{"formula": "Sn5ZnSe3Te3", "sg": "P3m1", "xc": "PET-MAD-S 1.6 (machine-learned potential)", "formation energy per atom [eV atom⁻¹]": -0.19}
{"formula": "TaRhCoZn", "sg": "I4̄m2", "xc": "r2SCAN", "formation energy per atom [eV atom⁻¹]": -0.36}
{"formula": "VRuCoGa", "sg": "P4mm", "xc": "PBEsol", "formation energy per atom [eV atom⁻¹]": -0.33}
{"formula": "ordered Sn₀.₁₈₇₅Ge₀.₇₅Si₀.₀₆₂₅", "sg": "R3m", "xc": "PET-MAD-S 1.6 (machine-learned potential)", "formation energy per atom [eV atom⁻¹]": 0.05}
{"formula": "TaTi2SiC4", "sg": "P3m1", "xc": "SCAN", "remark": "doubtful: it includes the strain energy of another functional's geometry", "formation energy per atom [eV atom⁻¹]": -0.20}
{"formula": "RaNiCl₆", "sg": "R3̄m", "xc": "BEEF-vdW", "formation energy per atom [eV atom⁻¹]": -1.28}
{"formula": "ordered CoAl₀.₅In₀.₅O₄", "sg": "P1̄", "xc": "PBEsol", "formation energy per atom [eV atom⁻¹]": -1.34}
{"formula": "Cu4AgAl5", "sg": "P4/mmm", "xc": "r2SCAN", "formation energy per atom [eV atom⁻¹]": -0.13}
{"formula": "Ca₂Ir₄ZnSi₃", "sg": "P4̄m2", "xc": "TPSS", "remark": "doubtful: it includes the strain energy of another functional's geometry", "formation energy per atom [eV atom⁻¹]": -0.75}
{"formula": "Fe2Co5", "sg": "R-3m", "xc": "r2SCAN+rVV10", "remark": "doubtful: it includes the strain energy of another functional's geometry", "formation energy per atom [eV atom⁻¹]": 0.01}
{"formula": "Zr₂WTi₂C₅", "sg": "R3̄m", "xc": "BEEF-vdW", "remark": "doubtful: it includes the strain energy of another functional's geometry", "formation energy per atom [eV atom⁻¹]": -0.68}
{"formula": "ordered Hf₀.₅Ti₀.₅Pt₅", "sg": "C2/m", "xc": "PBEsol", "formation energy per atom [eV atom⁻¹]": -0.68}
{"formula": "ordered Hg₀.₂₅Zn₀.₇₅Se₀.₇₅Te₀.₂₅", "sg": "R3m", "xc": "PET-OMAD-S (machine-learned potential)", "formation energy per atom [eV atom⁻¹]": -0.47}
{"formula": "HfCo₄Ga₃", "sg": "I4/mmm", "xc": "PBEsol", "formation energy per atom [eV atom⁻¹]": -0.43}
{"formula": "TlNa₄Cl₅", "sg": "Immm", "xc": "HSE06", "formation energy per atom [eV atom⁻¹]": -1.74}
{"formula": "CeY₂In₃", "sg": "P4/mmm", "xc": "PET-OMat-S (machine-learned potential)", "formation energy per atom [eV atom⁻¹]": -0.47}
{"formula": "LaCoSb₂", "sg": "P4/nmm", "xc": "PBEsol", "formation energy per atom [eV atom⁻¹]": -0.70}
{"formula": "C₈H₉NSe", "sg": "P1̄", "xc": "rVV10", "formation energy per atom [eV atom⁻¹]": -0.08}
{"formula": "ordered Pt₂CuIn₀.₅Ga₀.₅", "sg": "P4/mmm", "xc": "r2SCAN", "formation energy per atom [eV atom⁻¹]": -0.40}
{"formula": "Pt₃C", "sg": "P6₃22", "xc": "PBEsol", "formation energy per atom [eV atom⁻¹]": 0.37}
{"formula": "CaTiSeO₆", "sg": "P312", "xc": "SevenNet-l3i5 (machine-learned potential)", "formation energy per atom [eV atom⁻¹]": -2.04}
{"formula": "AlCoF6", "sg": "R-3", "xc": "rMS-RPBEl", "remark": "doubtful: it includes the strain energy of another functional's geometry", "formation energy per atom [eV atom⁻¹]": -2.44}
{"formula": "Nb3SeS", "sg": "Cmcm", "xc": "LDA", "remark": "doubtful: it includes the strain energy of another functional's geometry", "formation energy per atom [eV atom⁻¹]": -0.77}
{"formula": "Sr₂AlSbO₆", "sg": "Fm3̄m", "xc": "PBEsol", "formation energy per atom [eV atom⁻¹]": -2.66}
{"formula": "ordered In₀.₅Al₀.₅S", "sg": "Cm", "xc": "HSE06", "formation energy per atom [eV atom⁻¹]": -0.88}
{"formula": "InAl4BP6", "sg": "Cm", "xc": "r2SCAN+rVV10", "remark": "doubtful: it includes the strain energy of another functional's geometry", "formation energy per atom [eV atom⁻¹]": -0.46}
{"formula": "Hf₅RhCo₄", "sg": "P4/mmm", "xc": "r2SCAN", "formation energy per atom [eV atom⁻¹]": -0.41}
{"formula": "Rb₂MgZn₂S₄", "sg": "C2/m", "xc": "SevenNet-0 (machine-learned potential)", "formation energy per atom [eV atom⁻¹]": -1.09}
{"formula": "Ti₆RuTeSe", "sg": "P6̄2m", "xc": "HSE06", "remark": "doubtful: it includes the strain energy of another functional's geometry", "formation energy per atom [eV atom⁻¹]": -0.62}
{"formula": "TaW7", "sg": "Cmmm", "xc": "r2SCAN", "formation energy per atom [eV atom⁻¹]": -0.05}
{"formula": "V₇Ir", "sg": "Im3̄m", "xc": "PBEsol", "formation energy per atom [eV atom⁻¹]": -0.27}
{"formula": "RhIn₂", "sg": "I4/mcm", "xc": "MACE-MPA-0 (machine-learned potential)", "formation energy per atom [eV atom⁻¹]": -0.36}